Relaxed structures from a DFT study of cyclo[CCCHCHCHCH] adsorbed on Rh(100)

They can include metastable forms and reference structures, such as a clean host or a free molecule. Learned potentials proposed many of the starting structures, and made any amorphous part.

A slab (C6H4Rh80), relaxed in rev-vdW-DF2 with the first 48 atoms held:
90
Lattice="10.7803 0 0 0 10.7803 0 0 0 25" pbc="T T F"
Rh 0 0 6
Rh 2.695 0 6
Rh 5.39 0 6
Rh 8.085 0 6
Rh 0 2.695 6
Rh 2.695 2.695 6
Rh 5.39 2.695 6
Rh 8.085 2.695 6
Rh 0 5.39 6
Rh 2.695 5.39 6
Rh 5.39 5.39 6
Rh 8.085 5.39 6
Rh 0 8.085 6
Rh 2.695 8.085 6
Rh 5.39 8.085 6
Rh 8.085 8.085 6
Rh 1.347 1.347 7.906
Rh 4.043 1.347 7.906
Rh 6.738 1.347 7.906
Rh 9.433 1.347 7.906
Rh 1.347 4.043 7.906
Rh 4.043 4.043 7.906
Rh 6.738 4.043 7.906
Rh 9.433 4.043 7.906
Rh 1.347 6.738 7.906
Rh 4.043 6.738 7.906
Rh 6.738 6.738 7.906
Rh 9.433 6.738 7.906
Rh 1.347 9.433 7.906
Rh 4.043 9.433 7.906
Rh 6.738 9.433 7.906
Rh 9.433 9.433 7.906
Rh 0 0 9.811
Rh 2.695 0 9.811
Rh 5.39 0 9.811
Rh 8.085 0 9.811
Rh 0 2.695 9.811
Rh 2.695 2.695 9.811
Rh 5.39 2.695 9.811
Rh 8.085 2.695 9.811
Rh 0 5.39 9.811
Rh 2.695 5.39 9.811
Rh 5.39 5.39 9.811
Rh 8.085 5.39 9.811
Rh 0 8.085 9.811
Rh 2.695 8.085 9.811
Rh 5.39 8.085 9.811
Rh 8.085 8.085 9.811
Rh 1.347 1.342 11.722
Rh 4.053 1.35 11.73
Rh 6.738 1.354 11.75
Rh 9.422 1.35 11.73
Rh 1.347 4.044 11.727
Rh 4.042 4.048 11.738
Rh 9.434 4.048 11.739
Rh 1.347 6.74 11.722
Rh 4.039 6.739 11.721
Rh 6.738 6.734 11.729
Rh 9.437 6.739 11.721
Rh 1.347 9.431 11.721
Rh 4.045 9.426 11.731
Rh 6.738 9.432 11.743
Rh 9.43 9.426 11.731
Rh 6.738 4.035 11.756
Rh 0.02 2.689 13.538
Rh 2.675 2.689 13.538
Rh 0.01 5.402 13.549
Rh 2.685 5.402 13.548
Rh 5.374 5.412 13.644
Rh 8.101 5.412 13.644
Rh 0.003 8.082 13.552
Rh 2.692 8.082 13.552
Rh 5.385 8.069 13.553
Rh 8.091 8.068 13.553
Rh 0.004 10.776 13.55
Rh 2.691 10.776 13.55
Rh 5.38 10.759 13.553
Rh 8.095 10.759 13.553
Rh 5.324 2.627 13.672
Rh 8.151 2.627 13.672
C 6.023 4.122 15.04
C 7.45 4.121 15.04
C 5.298 3.205 15.867
C 8.173 3.203 15.868
H 4.234 3.344 16.07
H 9.238 3.342 16.072
C 6.045 2.269 16.655
C 7.425 2.269 16.655
H 5.498 1.56 17.28
H 7.971 1.559 17.281

A slab (C6H4Rh80), relaxed in rev-vdW-DF2 with the first 48 atoms held:
90
Lattice="10.7803 0 0 0 10.7803 0 0 0 25" pbc="T T F"
Rh 0 0 6
Rh 2.695 0 6
Rh 5.39 0 6
Rh 8.085 0 6
Rh 0 2.695 6
Rh 2.695 2.695 6
Rh 5.39 2.695 6
Rh 8.085 2.695 6
Rh 0 5.39 6
Rh 2.695 5.39 6
Rh 5.39 5.39 6
Rh 8.085 5.39 6
Rh 0 8.085 6
Rh 2.695 8.085 6
Rh 5.39 8.085 6
Rh 8.085 8.085 6
Rh 1.347 1.347 7.906
Rh 4.043 1.347 7.906
Rh 6.738 1.347 7.906
Rh 9.433 1.347 7.906
Rh 1.347 4.043 7.906
Rh 4.043 4.043 7.906
Rh 6.738 4.043 7.906
Rh 9.433 4.043 7.906
Rh 1.347 6.738 7.906
Rh 4.043 6.738 7.906
Rh 6.738 6.738 7.906
Rh 9.433 6.738 7.906
Rh 1.347 9.433 7.906
Rh 4.043 9.433 7.906
Rh 6.738 9.433 7.906
Rh 9.433 9.433 7.906
Rh 0 0 9.811
Rh 2.695 0 9.811
Rh 5.39 0 9.811
Rh 8.085 0 9.811
Rh 0 2.695 9.811
Rh 2.695 2.695 9.811
Rh 5.39 2.695 9.811
Rh 8.085 2.695 9.811
Rh 0 5.39 9.811
Rh 2.695 5.39 9.811
Rh 5.39 5.39 9.811
Rh 8.085 5.39 9.811
Rh 0 8.085 9.811
Rh 2.695 8.085 9.811
Rh 5.39 8.085 9.811
Rh 8.085 8.085 9.811
Rh 1.351 1.342 11.717
Rh 4.043 1.348 11.719
Rh 6.735 1.342 11.717
Rh 9.433 1.345 11.722
Rh 1.346 4.04 11.725
Rh 4.043 4.04 11.718
Rh 6.739 4.04 11.725
Rh 9.433 4.042 11.73
Rh 1.331 6.745 11.738
Rh 4.043 6.736 11.721
Rh 6.754 6.745 11.739
Rh 9.433 6.732 11.744
Rh 4.043 9.433 11.724
Rh 1.337 9.428 11.752
Rh 6.748 9.428 11.753
Rh 9.433 9.422 11.758
Rh 2.707 0.012 13.549
Rh 5.378 0.012 13.549
Rh 0.007 2.681 13.545
Rh 2.699 2.693 13.548
Rh 5.387 2.693 13.548
Rh 8.078 2.681 13.545
Rh 2.702 5.386 13.547
Rh 5.383 5.386 13.547
Rh 2.717 8.081 13.54
Rh 5.368 8.081 13.54
Rh 0.01 5.343 13.551
Rh 8.075 5.342 13.551
Rh 0.021 0.064 13.65
Rh 8.065 0.064 13.65
Rh 0.053 8.001 13.748
Rh 8.033 8.001 13.748
C 8.717 9.618 15.071
C 10.149 9.618 15.071
C 0.105 8.592 15.771
C 7.981 8.593 15.771
C 8.703 7.357 15.871
C 10.162 7.357 15.87
H 1.11 8.725 16.174
H 6.976 8.726 16.174
H 8.199 6.468 16.261
H 10.665 6.467 16.259

A slab (C6H4Rh80), relaxed in rev-vdW-DF2 with the first 48 atoms held:
90
Lattice="10.7803 0 0 0 10.7803 0 0 0 25" pbc="T T F"
Rh 0 0 6
Rh 2.695 0 6
Rh 5.39 0 6
Rh 8.085 0 6
Rh 0 2.695 6
Rh 2.695 2.695 6
Rh 5.39 2.695 6
Rh 8.085 2.695 6
Rh 0 5.39 6
Rh 2.695 5.39 6
Rh 5.39 5.39 6
Rh 8.085 5.39 6
Rh 0 8.085 6
Rh 2.695 8.085 6
Rh 5.39 8.085 6
Rh 8.085 8.085 6
Rh 1.347 1.347 7.906
Rh 4.043 1.347 7.906
Rh 6.738 1.347 7.906
Rh 9.433 1.347 7.906
Rh 1.347 4.043 7.906
Rh 4.043 4.043 7.906
Rh 6.738 4.043 7.906
Rh 9.433 4.043 7.906
Rh 1.347 6.738 7.906
Rh 4.043 6.738 7.906
Rh 6.738 6.738 7.906
Rh 9.433 6.738 7.906
Rh 1.347 9.433 7.906
Rh 4.043 9.433 7.906
Rh 6.738 9.433 7.906
Rh 9.433 9.433 7.906
Rh 0 0 9.811
Rh 2.695 0 9.811
Rh 5.39 0 9.811
Rh 8.085 0 9.811
Rh 0 2.695 9.811
Rh 2.695 2.695 9.811
Rh 5.39 2.695 9.811
Rh 8.085 2.695 9.811
Rh 0 5.39 9.811
Rh 2.695 5.39 9.811
Rh 5.39 5.39 9.811
Rh 8.085 5.39 9.811
Rh 0 8.085 9.811
Rh 2.695 8.085 9.811
Rh 5.39 8.085 9.811
Rh 8.085 8.085 9.811
Rh 1.347 1.347 11.733
Rh 4.04 1.347 11.735
Rh 6.738 1.347 11.746
Rh 9.435 1.348 11.735
Rh 1.347 4.041 11.734
Rh 4.047 4.046 11.726
Rh 6.737 4.038 11.739
Rh 9.428 4.047 11.726
Rh 1.347 6.738 11.73
Rh 4.045 6.737 11.727
Rh 6.738 6.738 11.729
Rh 9.43 6.738 11.727
Rh 1.348 9.435 11.735
Rh 4.047 9.429 11.726
Rh 6.738 9.438 11.739
Rh 9.429 9.429 11.726
Rh 2.7 5.403 13.549
Rh 10.774 5.403 13.549
Rh 2.701 8.073 13.549
Rh 10.775 8.073 13.549
Rh 0.003 2.712 13.618
Rh 2.691 2.711 13.619
Rh 5.383 2.7 13.555
Rh 8.092 2.7 13.555
Rh 5.387 5.391 13.555
Rh 8.088 5.391 13.555
Rh 5.387 8.084 13.555
Rh 8.088 8.085 13.555
Rh 0.004 10.764 13.62
Rh 2.692 10.763 13.619
Rh 5.383 10.775 13.555
Rh 8.093 10.775 13.555
C 1.349 0.63 15.096
C 1.346 2.068 15.095
C 1.345 2.773 16.334
H 1.343 3.865 16.34
H 1.346 9.616 16.345
C 1.347 10.708 16.337
C 1.346 0.645 17.522
C 1.346 2.058 17.521
H 1.345 0.111 18.474
H 1.346 2.595 18.472
